Computed values

Calculations on a (100)-oriented NiFeCaAs₂ surface (space group I4̄m2, no. 119) (film 6.0 angstroms in thickness) with PBEsol (remark: not the ground state) yield a work function of 4.00 eV.